First-principles data

When L11 CoPt in R-3m is calculated with DFT (PBE), the magnetic moment is 1.09 μB/atom. Experiment gives CoPt (tetragonal, P4/mmm) a saturation moment per atom of 1.18 μB (low temperature).

We ran r2SCAN meta-GGA on Mg3CdO4 in P3m1 (remark: doubtful: it includes the strain energy of another functional's geometry) and found that its energy of mixing from CdO and MgO in the P63mc structure is 37.65 meV/atom.

We ran DFT-LDA on Bi3SbSeS2Te3 in Cm (remark: doubtful: it includes the strain energy of another functional's geometry) and found that its energy of mixing from Bi3SbS3Te3 and Bi3SbSe3Te3 in the Cm structure is -1.858 meV/atom.

We ran PW91 on Ge3SSeTe in Cm and found that its volume is 25.0 Å³/atom.

We ran DFT (PBEsol) on Pb6TeSe2S3 in C2/m (remark: doubtful: the gap is so narrow that the bands may be inverted) and found that its electron effective mass is 0.11 m_e.

We ran WC on the (110) surface of TiVSi4 in F222 (6.1 Å film) and found that its work function is 4.07 eV.

We ran DFT-LDA on the (11-20) surface of Mg2PCl in P-6m2 (11.2 Å thick) and found that its calculated smallest direct gap is 1.447 eV.

We ran SevenNet-l3i5 (machine-learned potential) on SnGeSi2O8 in P1 and found that its transverse speed of sound in a polycrystal is 2.285 km/s and its elastic Debye temperature is 276.2 K.

When the (110) surface of stishovite (silica) (6.0 Å thick) is calculated with PBE+D3 (remark: doubtful: it includes the strain energy of another functional's geometry), the surface energy is 1.35 J/m2. In the lab, SiO2 (amorphous) shows a mean surface energy of 0.26 J/m² (siloxane (Si-O-Si) surface).

We ran DFT (PBEsol) on a sheet of NbSSe in P-3m1 (1 layer) (remark: doubtful: it includes the strain energy of another functional's geometry) and found that its formation energy is -0.98 eV/atom.

We ran MACE-MPA-0 (machine-learned potential) on ScInGe2O7 in C2 and found that its shear modulus (Hill average) is 50.06 GPa, its Young's modulus (Hill average) is 133.6 GPa and its highest zone-centre vibration of the computed cell is 901.3 cm⁻¹.

When a neutral missing Nb atom in Ti2TaNbRu4 in P4/mmm (vs. pure elements, 32 atoms/cell) is calculated with DFT (PBE), the formation energy is 0.70 eV.

When the (010) surface of In2AlPAs2 in Imm2 (18.7 Å film) is calculated with HSE06@PBE, the calculated smallest direct gap is 1.526 eV.

When Pb substituting for Ga in a sheet of GaSe (under +2% of biaxial strain in its plane, 1 in 18) is calculated with DFT (PBE) (remark: doubtful: it includes the strain energy of another functional's geometry), the substitution energy is 1.67 eV.

When the (110) surface of Al2Cu in Pmmm (4.3 Å film) is calculated with EAM (force field), the surface energy is 1.16 J/m2.

When a neutral Zn-on-Li antisite defect in LiZn3 in P63/mmc (supercell of 24 atoms) is calculated with r2SCAN meta-GGA, the mean outward shift of the defect site's first shell of neighbours is 0.015 Å and the largest shift of a host atom is 0.036 Å.